First-principles data

amorphous SiO2 with 4.1 OH/nm², reaction O-H* + HfCp(NMe2)3 → O-Hf(C5H5)(NMe2)2* + HNMe2 (HfCp(NMe2)3 = (cyclopentadienyl)tris(dimethylamido)hafnium) at a full inhibitor layer of (dimethylamino)trimethylsilane (bound by SiMe3(NMe2) + H* → SiC3H9* + C2H7N; 2.8 per nm²), less one molecule per cell,, slab cell with a surface area of 1.45 nm²; r2SCAN+rVV10 (remark: one patch of a glass that a learned potential made; the slab has a lower form); Bader charge on the reacting O atom in the transition state: -1.54 e; Bader charge on the reacting H atom in the transition state: 0.56 e; Bader charge on the reacting Hf atom in the transition state: 2.35 e; Bader charge on the reacting N atom in the transition state: -1.24 e
amorphous TiO2 with 4.1 OH/nm², reaction O-H* + SiMe3(NMe2) → O-SiMe3* + HNMe2 (SiMe3(NMe2) = (dimethylamino)trimethylsilane), slab cell with a surface area of 1.46 nm²; r2SCAN+rVV10 (remark: one patch of a glass that a learned potential made); Bader charge on the reacting O atom in the transition state: -1.11 e; Bader charge on the reacting H atom in the transition state: 0.44 e; Bader charge on the reacting Si atom in the transition state: 2.98 e; Bader charge on the reacting N atom in the transition state: -1.28 e
bare α-Al2O3(0001), ligand transfer O* + NbCl5 → O-NbCl4* + Cl*, which hands Cl to a top Al atom (originally bonded to 3 O), 1.37 nm² cell; r2SCAN+rVV10; Bader charge on the reacting O atom in the transition state: -1.59 e; Bader charge on the reacting Al atom in the transition state: 2.56 e; Bader charge on the reacting Nb atom in the transition state: 2.55 e; Bader charge on the reacting Cl atom in the transition state: -0.76 e
amorphous HfO2 with 6.7 OH per nm², reaction O-H* + Ru(tmm)(CO)3 → O-Ru(CO)3(tmm·H)* (Ru(tmm)(CO)3 = tricarbonyl(trimethylenemethane)ruthenium) at a full inhibitor layer of acetylacetone (enol) (bound by Hacac + OH* → C5H7O2* + H2O; 3.3 per nm²), less one molecule per cell,, 1.19 nm² cell; r2SCAN+rVV10 (remark: an unconfirmed saddle; one patch of a glass that a learned potential made); Bader charge on the reacting O atom in the transition state: -1.32 e; Bader charge on the reacting H atom in the transition state: 0.58 e; Bader charge on the reacting Ru atom in the transition state: 0.94 e; Bader charge on the reacting C atom in the transition state: -0.12 e
monoclinic ZrO2(-111), hydroxylated (4.5 bridging OH per nm²), reaction O-H* + MoCp2H2 → O-MoH(C5H5)2* + H2 (MoCp2H2 = bis(cyclopentadienyl)dihydridomolybdenum), slab cell with a surface area of 1.33 nm²; r2SCAN+rVV10; Bader charge on the reacting O atom in the transition state: -1.26 e; Bader charge on the reacting Mo atom in the transition state: 1.48 e
amorphous Si3N4 with 4.3 NH2 and 4.3 NH per nm², reaction [C11H19O2]* + Mo(CO)6 → [C11H19O2]Mo(CO)5* + CO at a full inhibitor layer of 2,2,6,6-tetramethyl-3,5-heptanedione (enol) (bound by Hthd + NH2* → C11H19O2* + NH3; 1.7 per nm²), 1.16 nm² cell; r2SCAN+rVV10 (remark: one patch of a glass that a learned potential made; the slab has a lower form); Bader charge on the reacting O atom in the transition state: -1.21 e; Bader charge on the reacting Mo atom in the transition state: 1.46 e; Bader charge on the reacting C atom in the transition state: 1.15 e
Cu2O(100) with 5.6×10¹⁴ cm⁻² bridging OH (copper native oxide model), reaction [C2H3O2]* + Ru(tmm)(CO)3 → [C2H3O2]Ru(tmm)(CO)2* + CO (Ru(tmm)(CO)3 = tricarbonyl(trimethylenemethane)ruthenium) at a full inhibitor layer of acetic acid (bound by AcOH + OH* → C2H3O2* + H2O; 5.6 per nm²), less one molecule per cell,, slab cell with a surface area of 1.43 nm²; r2SCAN+rVV10 (remark: an unconfirmed saddle); Bader charge on the reacting O atom in the transition state: -1.22 e; Bader charge on the reacting Ru atom in the transition state: 0.90 e; Bader charge on the reacting C atom in the transition state: 1.14 e